Calculated properties

According to DFT-r2SCAN, melt-quenched amorphous Fe–Co–B (55 at.% Fe, 20 at.% Co and 25 at.% B) (remark: a learned potential made the glass) has a modulus of elasticity of 171.389 GPa.

According to DFT-r2SCAN, melt-quenched amorphous Zr–Mo (72 at.% Zr and 28 at.% Mo) (remark: a learned potential made the glass) has a modulus of elasticity of 61.855 GPa.

According to DFT-r2SCAN, amorphous Fe76B24 (remark: a learned potential made the glass) has a modulus of elasticity of 162.061 GPa.

According to DFT-r2SCAN, melt-quenched amorphous Ni–Nb–Si (59 at.% Ni, 28 at.% Nb and 13 at.% Si) (remark: a learned potential made the glass; the density missed its lab check) has a modulus of elasticity of 131.522 GPa, a mean coordination by solid-angle shells of 12.167 and a mean bond length by solid-angle shells of 2.618 Å.

At the DFT-r2SCAN level, melt-quenched amorphous Zr–Ni–Mo (72 at.% Zr, 22 at.% Ni and 6 at.% Mo) (remark: a learned potential made the glass) shows a modulus of elasticity of 58.733 GPa.

According to DFT-r2SCAN, melt-quenched amorphous W–Ti (72 at.% W and 28 at.% Ti) (remark: a learned potential made the glass) has a modulus of elasticity of 156.874 GPa.

At the DFT-r2SCAN level, amorphous Zr73Cu27 (remark: a learned potential made the glass) shows a modulus of elasticity of 55.057 GPa.

At the DFT-r2SCAN level, melt-quenched amorphous Fe–Zr–Si–B (62 at.% Fe, 10 at.% Zr, 20 at.% Si and 8 at.% B) (remark: a learned potential made the glass; the density missed its lab check) shows a modulus of elasticity of 136.086 GPa, a mean coordination by solid-angle shells of 11.973 and a mean bond length by solid-angle shells of 2.597 Å.

At the DFT-r2SCAN level, ScTaMn<sub>4</sub> (R3m) shows a modulus of elasticity of 194 GPa, a Poisson's ratio (μ) of 0.09, a bulk modulus of 79.9 GPa and a universal elastic anisotropy (A<sub>U</sub>) of 0.09.

According to DFT-r2SCAN, amorphous Co80B20 (remark: a learned potential made the glass) has a modulus of elasticity of 157.916 GPa.

At the DFT-r2SCAN level, melt-quenched amorphous Ni–Mo–Si–P (48 at.% Ni, 22 at.% Mo, 21 at.% Si and 9 at.% P) (remark: a learned potential made the glass) shows a modulus of elasticity of 153.299 GPa.

According to DFT-r2SCAN, glassy Cu–Ti–N (68 at.% Cu, 24 at.% Ti and 8 at.% N) (remark: a learned potential made the glass; the density missed its lab check) has a modulus of elasticity of 94.926 GPa, a mean coordination by solid-angle shells of 11.507 and a mean bond length by solid-angle shells of 2.596 Å.

At the DFT-r2SCAN level, amorphous Cu69Hf31 (remark: a learned potential made the glass; the density missed its lab check) shows a modulus of elasticity of 90.939 GPa, a mean coordination by solid-angle shells of 11.967 and a mean bond length by solid-angle shells of 2.733 Å.

At the DFT-r2SCAN level, melt-quenched amorphous Co–Fe–B (40 at.% Co, 26 at.% Fe and 34 at.% B) (remark: a learned potential made the glass) shows a modulus of elasticity of 181.768 GPa.

At the DFT-r2SCAN level, melt-quenched amorphous Mo–Ta (58 at.% Mo and 42 at.% Ta) (remark: a learned potential made the glass) shows a modulus of elasticity of 129.671 GPa.

According to DFT-r2SCAN, melt-quenched amorphous Cu–Ta–Si (67 at.% Cu, 28 at.% Ta and 5 at.% Si) (remark: a learned potential made the glass) has a modulus of elasticity of 106.478 GPa.

At the DFT-r2SCAN level, melt-quenched amorphous Zr–Pt (67 at.% Zr and 33 at.% Pt) (remark: a learned potential made the glass) shows a modulus of elasticity of 67.778 GPa.

According to DFT-r2SCAN, melt-quenched amorphous Fe–Zr–Si–B (73 at.% Fe, 7 at.% Zr, 7 at.% Si and 13 at.% B) (remark: a learned potential made the glass; the density missed its lab check) has a modulus of elasticity of 138.618 GPa, a mean coordination by solid-angle shells of 12.180 and a mean bond length by solid-angle shells of 2.558 Å.

At the DFT-r2SCAN level, melt-quenched amorphous Fe–Ta–B (71 at.% Fe, 8 at.% Ta and 21 at.% B) (remark: a learned potential made the glass; the density missed its lab check) shows a modulus of elasticity of 174.893 GPa, a mean coordination by solid-angle shells of 12.175 and a mean bond length by solid-angle shells of 2.503 Å.

At the DFT-r2SCAN level, melt-quenched amorphous Fe–Ti–B (71 at.% Fe, 9 at.% Ti and 20 at.% B) (remark: a learned potential made the glass; the density missed its lab check) shows a modulus of elasticity of 144.432 GPa, a mean coordination by solid-angle shells of 12.235 and a mean bond length by solid-angle shells of 2.502 Å.

According to DFT-r2SCAN, melt-quenched amorphous Fe–Nb–Si–B (72 at.% Fe, 11 at.% Nb, 9 at.% Si and 8 at.% B) (remark: a learned potential made the glass; the density missed its lab check) has a modulus of elasticity of 136.796 GPa, a mean coordination by solid-angle shells of 12.216 and a mean bond length by solid-angle shells of 2.578 Å.

According to DFT-r2SCAN, melt-quenched amorphous Fe–Ta–B (71 at.% Fe, 12 at.% Ta and 17 at.% B) (remark: a learned potential made the glass; the density missed its lab check) has a modulus of elasticity of 145.560 GPa, a mean coordination by solid-angle shells of 12.140 and a mean bond length by solid-angle shells of 2.534 Å.

At the DFT-r2SCAN level, amorphous Ni63Ti21P16 (remark: a learned potential made the glass; the density missed its lab check) shows a modulus of elasticity of 121.788 GPa, a mean coordination by solid-angle shells of 11.863 and a mean bond length by solid-angle shells of 2.544 Å.

According to DFT-r2SCAN, amorphous Zr50Ni24B19Ir7 (remark: a learned potential made the glass; the density missed its lab check) has a modulus of elasticity of 93.131 GPa, a mean coordination by solid-angle shells of 11.563 and a mean bond length by solid-angle shells of 2.822 Å.